DFT results

According to r²SCAN, La2Bi2Ti3O12 in Fmm2 has a P_s of 24.5 μC/cm2, an upper limit of the energy barrier to polarisation reversal of 3.3 meV atom⁻¹, a potential-well depth of the polar phase (upper limit) of 3.3 meV atom⁻¹, an upper bound on the ideal switching field of 2.6 MV/cm and an excess energy of the non-polar reference phase over the polar crystal of 3.3 meV atom⁻¹.
According to r²SCAN, KYb₂F₇ (potassium ytterbium fluoride) in Cmmm has a P_s of 0.0 μC/cm2.
At the r²SCAN level, ordered Sr₀.₂₅Ca₀.₇₅TiO₃ in Pm shows a P_s of 14.5 μC/cm2, an upper limit of the energy barrier to polarisation reversal of 16.0 meV atom⁻¹, a potential-well depth of the polar phase (upper limit) of 16.0 meV atom⁻¹, an upper bound on the ideal switching field of 24.0 MV/cm and an excess energy of the non-polar reference phase over the polar crystal of 16.0 meV atom⁻¹.
According to r²SCAN, Aurivillius-phase W₂Bi₂O₉ in Pbcn has a P_s of 0.0 μC/cm2.
According to r²SCAN, BiCa₂SbO₆ in R3 has a P_s of 60.2 μC/cm2, an upper limit of the energy barrier to polarisation reversal of 31.9 meV atom⁻¹, a potential-well depth of the polar phase (upper limit) of 13.2 meV atom⁻¹, an upper bound on the ideal switching field of 20.4 MV/cm and an excess energy of the non-polar reference phase over the polar crystal of 13.2 meV atom⁻¹.
At the r²SCAN level, Mg₃MoN₄ (magnesium molybdenum nitride) in Pmn2₁ shows a P_s of 114 μC/cm2, an upper limit of the energy barrier to polarisation reversal of 85.1 meV atom⁻¹, a potential-well depth of the polar phase (upper limit) of 85.1 meV atom⁻¹, an upper bound on the ideal switching field of 22.9 MV/cm and an excess energy of the non-polar reference phase over the polar crystal of 85.1 meV atom⁻¹.
According to r²SCAN, La2MgZnS5 in Cmc21 has a P_s of 32.1 μC/cm2, an upper limit of the energy barrier to polarisation reversal of 67.3 meV atom⁻¹, a potential-well depth of the polar phase (upper limit) of 67.3 meV atom⁻¹, an upper bound on the ideal switching field of 39.7 MV/cm and an excess energy of the non-polar reference phase over the polar crystal of 67.3 meV atom⁻¹.
According to r2SCAN+U, Sr₂FeScO₅ (strontium iron scandium oxide) in Cmc2₁ has a P_s of 43.4 μC/cm2, an upper limit of the energy barrier to polarisation reversal of 91.9 meV atom⁻¹, a potential-well depth of the polar phase (upper limit) of 91.9 meV atom⁻¹, an upper bound on the ideal switching field of 42.3 MV/cm and an excess energy of the non-polar reference phase over the polar crystal of 91.9 meV atom⁻¹.
According to r²SCAN, YSiF7 in P21 has a P_s of 15.7 μC/cm2, an upper limit of the energy barrier to polarisation reversal of 11.8 meV atom⁻¹, a potential-well depth of the polar phase (upper limit) of 11.8 meV atom⁻¹, an upper bound on the ideal switching field of 14.9 MV/cm and an excess energy of the non-polar reference phase over the polar crystal of 11.8 meV atom⁻¹.
At the r²SCAN level, InBO₂ in P4₁ shows a P_s of 12.4 μC/cm2, an upper limit of the energy barrier to polarisation reversal of 34.3 meV atom⁻¹, a potential-well depth of the polar phase (upper limit) of 34.3 meV atom⁻¹, an upper bound on the ideal switching field of 45.3 MV/cm and an excess energy of the non-polar reference phase over the polar crystal of 34.3 meV atom⁻¹.
At the r2SCAN+U level, NbVO₄ (niobium vanadium oxide) in Cmm2 shows a P_s of 31.3 μC/cm2 and an upper limit of the energy barrier to polarisation reversal of 1.1 meV atom⁻¹.
According to r²SCAN, CdBeO2 in Pna21 has a P_s of 90.6 μC/cm2, an upper limit of the energy barrier to polarisation reversal of 148 meV atom⁻¹, a potential-well depth of the polar phase (upper limit) of 148 meV atom⁻¹, an upper bound on the ideal switching field of 45.2 MV/cm and an excess energy of the non-polar reference phase over the polar crystal of 148 meV atom⁻¹.
According to r2SCAN+rVV10, C₁₆H₁₅ in P-1 has a P_s of 0.0 μC/cm2.
At the r²SCAN level, Sr₂As₆O₁₁ in P1 shows a P_s of 12.0 μC/cm2, an upper limit of the energy barrier to polarisation reversal of 4.3 meV atom⁻¹, a potential-well depth of the polar phase (upper limit) of 1.2 meV atom⁻¹, an upper bound on the ideal switching field of 15.6 MV/cm and an excess energy of the non-polar reference phase over the polar crystal of 1.2 meV atom⁻¹.
At the r²SCAN level, MoLaO₄Br in Pc shows a P_s of 34.7 μC/cm2, an upper limit of the energy barrier to polarisation reversal of 39.8 meV atom⁻¹, a potential-well depth of the polar phase (upper limit) of 2.1 meV atom⁻¹, an upper bound on the ideal switching field of 41.3 MV/cm and an excess energy of the non-polar reference phase over the polar crystal of 2.1 meV atom⁻¹.
At the r2SCAN+U level, α-VLi₃F₆ shows a P_s of 0.5 μC/cm2 and an upper limit of the energy barrier to polarisation reversal of 14.2 meV atom⁻¹.
According to r²SCAN, ScMg₂SbO₆ in R3 has a P_s of 72.8 μC/cm2, an upper limit of the energy barrier to polarisation reversal of 88.8 meV atom⁻¹, a potential-well depth of the polar phase (upper limit) of 44.4 meV atom⁻¹, an upper bound on the ideal switching field of 62.1 MV/cm and an excess energy of the non-polar reference phase over the polar crystal of 44.4 meV atom⁻¹.
At the r2SCAN+rVV10 level, In₂S₃ (indium sulfide) in Cm shows a P_s of 17.5 μC/cm2, an upper limit of the energy barrier to polarisation reversal of 4.9 meV atom⁻¹, a potential-well depth of the polar phase (upper limit) of 4.9 meV atom⁻¹, an upper bound on the ideal switching field of 3.0 MV/cm and an excess energy of the non-polar reference phase over the polar crystal of 4.9 meV atom⁻¹.
According to r²SCAN, Na₂PtS₂ (sodium platinum sulfide) in Cmc2₁ has a P_s of 7.9 μC/cm2, an upper limit of the energy barrier to polarisation reversal of 5.2 meV atom⁻¹, a potential-well depth of the polar phase (upper limit) of 5.2 meV atom⁻¹, an upper bound on the ideal switching field of 8.3 MV/cm and an excess energy of the non-polar reference phase over the polar crystal of 5.2 meV atom⁻¹.
At the r²SCAN level, InGa₂N₃ (indium gallium nitride) in Cmc2₁ shows a P_s of 121 μC/cm2, an upper limit of the energy barrier to polarisation reversal of 219 meV atom⁻¹, a potential-well depth of the polar phase (upper limit) of 219 meV atom⁻¹, an upper bound on the ideal switching field of 37.5 MV/cm and an excess energy of the non-polar reference phase over the polar crystal of 219 meV atom⁻¹.
At the r²SCAN level, Eu3WO6(BO3) in P63 shows a P_s of 34.5 μC/cm2, an upper limit of the energy barrier to polarisation reversal of 24.4 meV atom⁻¹, a potential-well depth of the polar phase (upper limit) of 24.4 meV atom⁻¹, an upper bound on the ideal switching field of 14.2 MV/cm and an excess energy of the non-polar reference phase over the polar crystal of 24.4 meV atom⁻¹.
According to r2SCAN+rVV10, hexagonal CdCsBr₃ has a P_s of 0.0 μC/cm2.
According to r²SCAN, BaGa₄O₇ (barium gallium oxide) in Pmn2₁ has a P_s of 78.5 μC/cm2, an upper limit of the energy barrier to polarisation reversal of 39.1 meV atom⁻¹, a potential-well depth of the polar phase (upper limit) of 22.6 meV atom⁻¹, an upper bound on the ideal switching field of 20.4 MV/cm and an excess energy of the non-polar reference phase over the polar crystal of 22.6 meV atom⁻¹.
At the r²SCAN level, LiGaO₂ (lithium gallium oxide) in Pna2₁ shows a P_s of 88.9 μC/cm2, an upper limit of the energy barrier to polarisation reversal of 53.6 meV atom⁻¹, a potential-well depth of the polar phase (upper limit) of 47.4 meV atom⁻¹, an upper bound on the ideal switching field of 27.7 MV/cm and an excess energy of the non-polar reference phase over the polar crystal of 47.4 meV atom⁻¹.
At the r²SCAN level, ZnK₂P₄O₁₂ in Cc shows a P_s of 2.8 μC/cm2, an upper limit of the energy barrier to polarisation reversal of 12.1 meV atom⁻¹, a potential-well depth of the polar phase (upper limit) of 12.1 meV atom⁻¹, an upper bound on the ideal switching field of 79.7 MV/cm and an excess energy of the non-polar reference phase over the polar crystal of 12.1 meV atom⁻¹.
According to r2SCAN+U, CaV₂O₁₀P₂ in Fdd2 has a P_s of 19.3 μC/cm2 and an upper limit of the energy barrier to polarisation reversal of 15.4 meV atom⁻¹.
At the r²SCAN level, BeKPO₄ in Pna2₁ shows a P_s of 2.2 μC/cm2, an upper limit of the energy barrier to polarisation reversal of 18.9 meV atom⁻¹, a potential-well depth of the polar phase (upper limit) of 18.9 meV atom⁻¹, an upper bound on the ideal switching field of 261 MV/cm and an excess energy of the non-polar reference phase over the polar crystal of 18.9 meV atom⁻¹.
According to r2SCAN+rVV10, Zn3In2Se6 in R3 has a P_s of 55.9 μC/cm2, an upper limit of the energy barrier to polarisation reversal of 117 meV atom⁻¹, a potential-well depth of the polar phase (upper limit) of 117 meV atom⁻¹, an upper bound on the ideal switching field of 29.4 MV/cm and an excess energy of the non-polar reference phase over the polar crystal of 117 meV atom⁻¹.
According to r²SCAN, ZnCsPO₄ in Pna2₁ has a P_s of 1.1 μC/cm2, an upper limit of the energy barrier to polarisation reversal of 12.8 meV atom⁻¹, a potential-well depth of the polar phase (upper limit) of 12.8 meV atom⁻¹, an upper bound on the ideal switching field of 194 MV/cm and an excess energy of the non-polar reference phase over the polar crystal of 12.8 meV atom⁻¹.
At the r²SCAN level, Ca₂MgP₂ (calcium magnesium phosphide) in Cmc2₁ shows a P_s of 13.1 μC/cm2, an upper limit of the energy barrier to polarisation reversal of 88.0 meV atom⁻¹, a potential-well depth of the polar phase (upper limit) of 88.0 meV atom⁻¹, an upper bound on the ideal switching field of 80.7 MV/cm and an excess energy of the non-polar reference phase over the polar crystal of 88.0 meV atom⁻¹.
According to r²SCAN, AgBi₂VO₆ (silver bismuth vanadium oxide) in R3 has a P_s of 117 μC/cm2, an upper limit of the energy barrier to polarisation reversal of 69.2 meV atom⁻¹, a potential-well depth of the polar phase (upper limit) of 45.0 meV atom⁻¹, an upper bound on the ideal switching field of 27.0 MV/cm and an excess energy of the non-polar reference phase over the polar crystal of 45.0 meV atom⁻¹.
At the r2SCAN+rVV10 level, WOF₄ in I4 shows a P_s of 54.2 μC/cm2, an upper limit of the energy barrier to polarisation reversal of 37.2 meV atom⁻¹, a potential-well depth of the polar phase (upper limit) of 37.2 meV atom⁻¹, an upper bound on the ideal switching field of 13.4 MV/cm and an excess energy of the non-polar reference phase over the polar crystal of 37.2 meV atom⁻¹.